compound & theory & C–O distance in the transition state, breaking bond [Å] & magnitude of the imaginary frequency at the transition state in the rigid-slab approximation [cm^-1] & net adsorbate charge at the transition state from Bader analysis [e] & ZPVE correction to the forward barrier height [eV] \\
\hline
the reaction CH3CO* → CH3C* + O* on Ru(10-11) & rev-vdW-DF2 & 1.89 & 477 & -0.90 & -0.05 \\
the reaction COOH* → CO* + OH* on Mo(111) & rev-vdW-DF2 & 1.78 & 364 & -0.99 & -0.06 \\